Calculated properties

formula & symmetry & case & method & result \\
\hline
LiTlTe & F-43m & - & r²SCAN, of the electrons alone & double refraction 0.000; refractive index n 3.715 \\
TaOBr$_{2}$ & C2/m & - & r²SCAN+rVV10 & formation energy from the elements -1.80 eV atom⁻¹ \\
GaSn2Br5 & P-1 & gap: HSE06, wavelength: 589, thickness: 500 & r²SCAN with independent particles and HSE06's gap & polarization anisotropy of the absorption onset 0.14 eV; linear absorption coefficient at a wavelength of 589 nm 0.00 per μm; IPA optical dielectric constant 5.28; Abbe coefficient 11.0 \\
sodium orthoborate & Cmc2$_{1}$ & - & r2SCAN & formation energy from the elements -2.14 eV atom⁻¹ \\